Computed values

- LaSbO4 (P21/c), interstitial O: hybrid DFT (HSE06) (+/2+) level relative to the valence band maximum 0.86 eV, (+/2+) level's depth below the conduction band minimum 4.10 eV, (0/+) level relative to the valence band maximum 1.03 eV, (0/+) level's depth below the conduction band minimum 3.93 eV, (2-/0) level relative to the valence band maximum 2.96 eV, (2-/0) level's depth below the conduction band minimum 2.00 eV
- Hf2N2Se (P63/mmc), interstitial H atom: hybrid DFT (HSE06) (-/+) level relative to the valence band maximum 1.04 eV, (-/+) level's depth below the conduction band minimum 0.43 eV
- BiCuS2 (Pnma), Bi antisite on the Cu site: r²SCAN+rVV10 with HSE06 band edges (remark: further charges may be stable) number of unpaired electrons in the +2 charge state 0.00, number of unpaired electrons in the +1 charge state 1, number of unpaired electrons in the 0 charge state 0.00
- C8H8Cu3I3N6S (P-1): hybrid DFT (HSE06) calculated E_g (monolayer) 3.21 eV
- MnSiS4 (C2/m): r²SCAN+rVV10 monolayer thickness between outermost atomic centers 2.62 angstrom, monolayer strain on release from the crystal 0.0 %, interlayer distance in the bulk crystal 5.77 angstrom, shortest interlayer contact 3.67 angstrom
- diindium pentatelluride(I), Te-site vacancy, 4a (0.49, 0.27, 0.74): DD-RSH-CAM (remark: further charges may be stable) (0/2+) level relative to the valence band maximum 0.10 eV, (0/2+) level's depth below the conduction band minimum 1.43 eV, (2-/0) level relative to the valence band maximum 1.13 eV, (2-/0) level's depth below the conduction band minimum 0.41 eV
- SbAs3Te6 (P21/m): r²SCAN+rVV10 calculated direct band gap 0.54 eV, calculated E_g^SOC 0.36 eV
- MgPSeS2 (C2/m), F dopant on a S site, in the growth limit that most favours this defect: r²SCAN+rVV10 with HSE06 band edges formation energy at the VBM for charge state +1 0.70 eV, formation energy at the VBM for charge state 0 1.55 eV, formation energy at the VBM for charge state -1 2.78 eV
- Hf3Fe2Si3 (Cmcm), (001)-oriented surface, HfSi termination above Hf and, on the other side, Hf termination above Fe: DFT (r2SCAN) surface energy γ̄ (mean of top and bottom surfaces) 2.36 J m⁻², average of the principal surface stresses (mean of both faces, tension positive) 1.2 N/m
- barium tetragermanate (BaGe4O9) (P321), (10-11)-oriented surface, half a plane of O termination above Ge, from the bulk band edges: hybrid DFT (HSE06) electron affinity 3.55 eV
- Sc6RuZn5 (Cmmm), (100)-oriented surface, Sc6RuZn5 termination above Sc6RuZn5: DFT (r2SCAN) mean tensile surface stress (τ_11 + τ_22)/2 1.3 N/m
- CaP2O6 (Cc), O vacancy, site 4a at 0.16 0.22 0.65, in the growth that favours it most: r²SCAN with HSE06 band edges (remark: further charges may be stable) defect formation energy at mid-gap 1.32 eV
- LaMg2NbN4 (Pmn21), C dopant on a N site, 2a (0, 0.14, 0.53), allowed μ_i giving the lowest defect ΔH_f: r²SCAN with HSE06 band edges (remark: further charges may be stable) defect formation energy at mid-gap 1.61 eV
- Sc4AsSe4 (I4/m), (101)-oriented surface, Se termination above Sc: DFT (r2SCAN) outward displacement of the outermost Se atoms relative to the slab centre 0.00 angstrom
- BiCuO2 (P21/m), Mg on Cu's site, in the growth that favours it most: r²SCAN+rVV10 with HSE06 band edges formation energy at the VBM for charge state +1 0.49 eV, formation energy at the VBM for charge state 0 2.31 eV
- Ga3AlP4 (P-43m), Al vacancy, in the growth that favours it most: r²SCAN with HSE06 band edges defect formation energy at mid-gap 3.23 eV